We ran r²SCAN+SOC on the neutral V_Ir defect in IrLaSi₃ (I4mm, #107) (simulation box of 25 atoms) and found that its density of states within about 0.4 eV of the Fermi level is 0.319 states/eV per atom.